Computed values

TaNbVO6 (Cm, no. 8), 120-degree spiral spin configuration; HSE06; maximum spin magnetic moment on a single atom 2.612 Bohr magnetons
ScCoC (P42/mmc), spins alternating (100) planes; r²SCAN (remark: doubtful); maximum spin magnetic moment on a single atom 1.378 Bohr magnetons
BaMnCO3F2 (P63/m, no. 176), antiferromagnetic order between adjacent (0001) planes; PBEsol; maximum spin magnetic moment on a single atom 4.196 Bohr magnetons; energy relative to the FM-initialized state -0.42 meV per Mn atom
BaFe2P4O14 (C2/c, no. 15); DD-r2SCANH (remark: not the ground state); maximum spin magnetic moment on a single atom 4.327 Bohr magnetons